First-principles data

r2SCAN+rVV10 gives a (110)-oriented PNF₂ surface in Cmc2₁, orthorhombic an E_surf of 0.11 J/m^2.
r²SCAN gives Ga₂Co in P4/mmm, tetragonal a D_calc of 7.52 g cm⁻³, an atomisation energy per atom of 3.67 eV per atom and a DOS(E_F) of 0.517 per eV per atom.